{"formula": "a-Si3N4 with 4.3 NH2/nm² and 4.3 NH/nm²", "case": "reaction C5H9O2* + H2O → tBuCOOH + OH* at a full inhibitor layer of pivalic acid (bound by tBuCOOH + NH2* → C5H9O2* + NH3; 3.4 per nm²), in-plane cell area 1.16 nm², pressure of the gas 10 Pa", "xc": "transition-state theory on HSE06-D3(BJ)//r2SCAN+rVV10", "remark": "r2SCAN+rVV10 missed its lab check on layers' densities and losses; its edge-sharing tetrahedra may be unusually reactive; one patch of a glass that a learned potential made; the slab has a lower form", "E_a for desorption of the gaseous product (Arrhenius, 250 °C) [eV]": 0.82, "log10 k_des (k_des in s⁻¹) for the gaseous product at 250 °C": 9.7}
{"formula": "amorphous Al2O3 with 7.2 OH/nm²", "case": "reaction C3H9OSi* + H2O → C3H10OSi + OH* at a full inhibitor layer of (dimethylamino)trimethylsilane (bound by SiMe3(NMe2) + H* → SiC3H9* + C2H7N; 2.7 per nm²), in-plane cell area 1.11 nm², pressure of the gas 10 Pa", "xc": "transition-state theory on optB88-vdW//r2SCAN+rVV10", "remark": "r2SCAN+rVV10 missed its lab check on layers' densities and losses; one patch of a glass that a learned potential made; other bonds change too; the slab has a lower form", "E_a for desorption of the gaseous product (Arrhenius, 250 °C) [eV]": 0.88, "log10 k_des (k_des in s⁻¹) for the gaseous product at 250 °C": 9.8}
{"formula": "a-SiO2 surface terminated by OH (4.1 nm⁻²), with Ru(PhEt)(Et-chd) anchored through Ru to the O of a surface O-H group whose H has moved to the Et-chd ligand", "case": "reaction Ru(PhEt)(Et-chd·H)* + H2 → RuH(PhEt)* + Et-chd·H2, in-plane cell area 1.45 nm², pressure of the gas 10 Pa", "xc": "transition-state theory on r2SCAN+rVV10", "remark": "not checked against measurements; one patch of a glass that a learned potential made; the precursor's own reaction is doubtful; the slab has a lower form", "E_a for desorption of the gaseous product (Arrhenius, 250 °C) [eV]": 0.68, "log10(ν_des / s⁻¹) of the gaseous product at 250 °C": 17.4, "log10 k_des (k_des in s⁻¹) for the gaseous product at 250 °C": 10.9}
{"formula": "amorphous HfO2 with 6.7 OH/nm²", "case": "reaction [C4H9S]* + HfCp2Cl2 → Cl* + [C4H9S]Hf(C5H5)2Cl (HfCp2Cl2 = dichlorobis(cyclopentadienyl)hafnium) at a full inhibitor layer of butanethiol (bound by BuSH + OH* → C4H9S* + H2O; 3.3 per nm²), in-plane cell area 1.19 nm², pressure of the gas 10 Pa", "xc": "transition-state theory on HSE06-D3(BJ)//r2SCAN+rVV10", "remark": "not checked against measurements; one patch of a glass that a learned potential made; the separated products may be too high; with estimated vibrations", "E_a for desorption of the gaseous product (Arrhenius, 250 °C) [eV]": 1.24, "log10 k_des (k_des in s⁻¹) for the gaseous product at 250 °C": 8.6}